{"formula": "SeSnTeZn", "sg": "No. 160", "xc": "LDA", "softest optical mode frequency at q = 0 (negative if unstable) [cm^-1]": 45.81}